{"compound": "β-SbO2", "space_group": "C2/c", "method": "r2SCAN", "frequency of the highest optical mode at Γ in the computed cell [cm-1]": 801.2}
{"compound": "Na2MgCl4", "space_group": "Cmmm", "method": "r2SCAN", "frequency of the highest optical mode at Γ in the computed cell [cm-1]": 304.0}
{"compound": "V₂RbCsN₄", "space_group": "F4̄3m, no. 216", "method": "HSE06", "frequency of the highest optical mode at Γ in the computed cell [cm-1]": 1094}
{"compound": "HfLuGe₄", "space_group": "Pm, no. 6", "method": "SevenNet-0 (machine-learned potential)", "frequency of the highest optical mode at Γ in the computed cell [cm-1]": 207.0}
{"compound": "InSn₃O", "space_group": "Pm3̄m, no. 221", "method": "MACE-MPA-0 (machine-learned potential)", "frequency of the highest optical mode at Γ in the computed cell [cm-1]": 307.8}
{"compound": "WC-type ZrSe", "space_group": "P-6m2", "method": "r2SCAN", "frequency of the highest optical mode at Γ in the computed cell [cm-1]": 246.8}
{"compound": "CuSr₂O₂Se", "space_group": "P4/mmm, no. 123", "method": "SevenNet-0 (machine-learned potential)", "frequency of the highest optical mode at Γ in the computed cell [cm-1]": 509.3}
{"compound": "GaInSc₂S₆", "space_group": "Pm, no. 6", "method": "r²SCAN+D3(BJ)", "frequency of the highest optical mode at Γ in the computed cell [cm-1]": 398.7, "excess enthalpy over a mechanical mixture of P21/m ScInS₃ and P21/m ScGaS₃ [meV atom⁻¹]": 9.132}
{"compound": "Ga₂InBP₃Sb", "space_group": "Amm2, no. 38", "method": "HSE06", "frequency of the highest optical mode at Γ in the computed cell [cm-1]": 620.2, "excess enthalpy over a mechanical mixture of Amm2 In₃BP₃Sb and Amm2 Ga₃BP₃Sb [meV atom⁻¹]": 0.682}
{"compound": "SnPbSeTe", "space_group": "P2₁/m, no. 11", "method": "LDA", "remark": "doubtful: differences from other cells or methods may come from unequal k-meshes, smearings or other settings", "frequency of the highest optical mode at Γ in the computed cell [cm-1]": 125.6}
{"compound": "SnO₂", "space_group": "Pnma, no. 62", "method": "PBEsol", "frequency of the highest optical mode at Γ in the computed cell [cm-1]": 621.6}
{"compound": "In₃Nb", "space_group": "Fmmm, no. 69", "method": "PET-OMat-S (machine-learned potential)", "frequency of the highest optical mode at Γ in the computed cell [cm-1]": 176.7}
{"compound": "MgTe", "space_group": "Fm-3m", "method": "r2SCAN", "frequency of the highest optical mode at Γ in the computed cell [cm-1]": 170.5}
{"compound": "ordered Si₁.₅Ge₀.₅C₃", "space_group": "Cm, no. 8", "method": "HSE06", "frequency of the highest optical mode at Γ in the computed cell [cm-1]": 997.9}
{"compound": "Al₂Te₃Se₂", "space_group": "Cm, no. 8", "method": "r²SCAN+D4", "frequency of the highest optical mode at Γ in the computed cell [cm-1]": 377.9, "excess enthalpy over a mechanical mixture of I4/m Al₂Se₅ and I4/m Al₂Te₅ [meV atom⁻¹]": 75.43}
{"compound": "Ag₂Ti", "space_group": "P6/mmm, no. 191", "method": "PET-OMAD-S (machine-learned potential)", "frequency of the highest optical mode at Γ in the computed cell [cm-1]": 230.3}